First-principles data

| Formula | Space group | Case | Method | Lowest zone-center optical phonon frequency (negative if imaginary) [1/cm] |
|---|---|---|---|---|
| CdSbP | C2 | +1% uniaxial strain along [100] | PBEsol | 45.66 |
| GaAl3BAs5 | R3m, rhombohedral | - | SevenNet-l3i5 (machine-learned potential) | 41.93 |